DFT results

orthorhombic Ni<sub>2</sub>AgCu<sub>5</sub> (Pmm2), (110) surface plane, 4.2 Å film / GAM / density of states within about 0.2 eV of the Fermi energy: 0.756 states/eV per atom
trigonal BaLaAu<sub>2</sub>Zn<sub>2</sub> (P-3m1), In<sub>Zn</sub> defect, 1 in 8 / AM05 / density of states within about 0.4 eV of the Fermi energy: 0.712 states/eV per atom
SrMg2O3 (Immm), (010) surface, 6.2 Å film / r²SCAN+D3(BJ)-ATM / ionization potential (IP): 4.11 eV
tetragonal TiAu<sub>8</sub> (I4/mmm), neutral V<sub>Au</sub> defect (next to 11 Au and 1 Ti), 27-atom cell / DFT-PBEsol / density of states within about 0.4 eV of the Fermi energy: 0.695 states/eV per atom
orthorhombic ScNiSi<sub>3</sub> (Cmmm), (100) surface plane, 7.6 Å film / BEEF-vdW (remark: doubtful: it includes the strain energy of another functional's geometry) / surface energy: 1.51 J m-2
monoclinic Zr<sub>2</sub>IrZn (P2<sub>1</sub>/m), (100) surface plane, 10.1 Å film / DFT-r2SCAN / surface energy: 1.62 J m-2
monoclinic Au<sub>5</sub>Cu<sub>4</sub>Ga<sub>2</sub> (C2/m) / GAM / calculated bandgap energy: 0.00 eV
CuZnBi (F-43m) / DFT-HSE06 / bulk modulus B<sub>0</sub>: 69 GPa